Calculated properties

Formula; Space group; System; Method; Remark; Result
bare Ta(110) slab; -; "C atom (in C8H10O2Ru; bonded to 3 C and Ru; one of 2 alike) of the adsorbed product of the step Ru(dmbd)(CO)3 → Ru(dmbd)(CO)2* + CO* (dmbd = 2,3-dimethylbutadiene), coverage 0.81 per nm²"; r2SCAN ΔSCF on r2SCAN+rVV10 geometries; "not checked against measurements; the product may have lower forms"; initial-state part of the C 1s shift (relative to C bonded to 3 C and Ru in gaseous Ru(dmbd)(CO)3, after adding the adsorbate-free surface's work function) 0.69 eV
a-InGaZnO4 at a low density of 4.75 g/cm³; -; O atom (bonded to 2 Ga and 1 Zn at 1.83 to 2.00 Å), defect-free, quenched sample 3; HSE06 on r2SCAN geometries; "such values missed their lab check; a learned potential made the glass"; quadrupole coupling C_Q of ¹⁷O 5.99 MHz
single Rh adatom at an Sn-substituted B-type step of Rh(111), with every second edge atom replaced by Sn; -; -; transition-state theory on r2SCAN+rVV10 with PBEsol's prefactor; "this method missed its lab check on barriers; the adatom is metastable, as it's lower once it enters or rearranges the surface; the slab's magnetism may be an artefact; the added element's arrangement is assumed; the prefactor is assumed, and may be tenfold off"; "rate per path of descending the step by exchange (25 °C) 6.3e+09 s⁻¹; rate per path of descending the step by exchange (100 °C) 2e+10 s⁻¹; rate per path of descending the step by exchange (250 °C) 7.7e+10 s⁻¹"
clean w-ZnO(10-10); -; reaction Zn* + BF3(g) → [1 B in Zn's place, with 1 F adsorbed]* + ZnF2(g) at a top Zn atom (originally bonded to 3 O), 1.34 nm² cell; RPBE//r2SCAN+rVV10; not checked against measurements; reaction energy of the conversion 0.30 eV
an isolated pair of neutral Ge and Bi atoms; -; lowest electronic state found, spin-unrestricted; scalar-relativistic r2SCAN; -; "net number of unpaired spins (0.8 Å apart) 1; net number of unpaired spins (0.9 Å apart) 1; net number of unpaired spins (1 Å apart) 1; net number of unpaired spins (1.1 Å apart) 1; net number of unpaired spins (1.2 Å apart) 1; net number of unpaired spins (1.3 Å apart) 1"
beta-Ga2O3; C2/m; C on O's site, charge 0, on the O site with 3 Ga at 1.84 to 1.94 Å, atom: O with 1 C at 1.62 Å and 3 Ga at 1.97 to 2.19 Å, 1.6 Å from the defect; PBEsol ΔSCF on r2SCAN geometries; such values missed their lab check; "core-level O 1s binding-energy shift (relative to the same site in the perfect crystal) 1.64 eV; core-level O 1s binding-energy shift (relative to the mean over O's sites in the perfect crystal) 1.75 eV"
SiCl4 adsorbed on fluorinated anatase TiO2(001), with 4.7 terminal F per nm²; -; coverage 0.78 per nm², intact; rev-vdW-DF2//r2SCAN+rVV10; "not checked against measurements; the real surface's reconstruction is left out"; adsorption energy (negative if bound) -0.72 eV
BPSG (Si28B6P4O75 model, Si:B:P = 14:3:2); -; reaction P=O + NH3 → P(NH2)-OH of one molecule with one P=O bond, at one 1.45 Å bond picked as typical, with the attacked P bonded to O at 1.45, O at 1.57, O at 1.57 and O at 1.60 Å, and the double bond's O to 1 P; transition-state theory on r2SCAN+rVV10; "not checked against measurements; the glass is a bond-switching model; other bonds change too; may be several orders of magnitude too high; includes the molecule's move from another atom, where it may react more easily; no tunnelling or back reaction"; log10 of the rate constant in s⁻¹ (once the molecule is beside the bond, 25 °C) -4.7
monoclinic HfO2; P21/c; Nb on Hf's site next to a vacancy of O, on the O site with 3 Hf neighbours at a mean 2.08 Å, net spin 1 μB at charge -2 and 2 μB at charge -3, in a metastable form at charge -2; DD-r2SCAN; "a lower electronic state was found; the spin is unsure"; "mass-weighted displacement ΔQ between the charge states (-2/-3) 2.44 amu^½ Å; largest displacement of an atom between the charge states (-2/-3) 0.14 Å"
gas-phase dissociative electron attachment e⁻ + GaMe2(NiPr2) → GaMe2 + NiPr2⁻; -; -; B2GP-PLYP-D3(BJ)//ωB97X-D3(BJ); not checked against measurements; thermochemical threshold energy at 0 K 2.70 eV
O at an interstitial site in amorphous In-Ga-Zn oxide (In:Ga:Zn = 1:3:6 at. ratio); -; at a site where it rests at charge 0 as a peroxide ion, with O bonded to Ga at 1.92 Å, Zn at 2.02 Å, and O bonded to Zn at 2.05 Å, Zn at 2.06 Å, In at 2.65 Å; HISS; "a learned potential made the glass; not checked against measurements, and a related check on crystals missed; a single hole may be bound too weakly; one site in one model"; "transition level below conduction band (0/-1) 1.17 eV; transition level below conduction band (-1/-2) 2.10 eV; transition level above valence band (0/-1) 2.25 eV; transition level above valence band (-1/-2) 1.32 eV"
gas-phase ion-pair formation e⁻ + nOctSH → CH3CH2CH2CH2CH2CH2CH2CH2S⁺ (rearranged) + H⁻ + e⁻; -; parent molecule: 1-octanethiol; r2SCAN-D4//ωB97X-D3(BJ); not checked against measurements; thermochemical threshold energy at 0 K 9.33 eV